Calculations on the (010) LiGdAg₂Ir₂(SO₄)₆ surface (Cc) with DFT (r2SCAN) yield a work function Φ of 6.99 eV.
Calculations on Hf₄SiN₃ (P6₃/mmc) with DFT (r2SCAN) yield a calculated density of 12.35 g cm⁻³, an energy above the convex hull of competing phases of 126 meV atom⁻¹, an E_coh of 7.09 eV per atom and a density of states at the Fermi level of 0.35 per eV per atom.
With a search for hops corrected in HSE06 (with a learned potential, which alone relaxed some or all structures), we obtain for PbSbF7 (P-1) (ion: F, by: vacancy, directions: 1) (remark: here with no correction for the supercell's size) a HSE06 hybrid-functional diffusion barrier of fluorine vacancies along the easiest route of 0.17 eV.
With a fit to the RPA's screening (on r2SCAN's bands), we obtain for LiSrCaMg2AlN4 (P2/m) an inverse screening radius of 1.31 Å⁻¹.
With r2SCAN+U+rVV10, we obtain for Ca2Mo3O8 (P-1) a theoretical Eg (direct) of 1.60 eV.
With DFT (r2SCAN), we obtain for the (106) Fe₉Co₂Cu surface (P4/mmm) a γ_surf of 2.48 J/m².
With r2SCAN+rVV10, we obtain for Cd₃TeS₂ (Fdd2) an enthalpy of formation of -0.67 eV per atom.
Calculations on Rb₂Sc₉Te₁₂ (P-31m) with DFT (r2SCAN) yield a bulk modulus of 36 GPa.